m-HfO2, F dopant on an O site, threefold O site, charge +1 by DFT (r2SCAN) -> minimum fluorine–hafnium separation r_min 2.14 Å, radial force constant of the shortest F–Hf pair 4.0 eV/Å², 2nd shortest F-Hf interatomic distance around F 2.17 Å, F–Hf stretching force constant for the 2nd nearest Hf atom 2.6 eV/Å², interatomic distance r(F–Hf) to the 3rd closest Hf atom 2.27 Å, k_stretch(F–Hf) for the 3rd nearest Hf 1.1 eV/Å²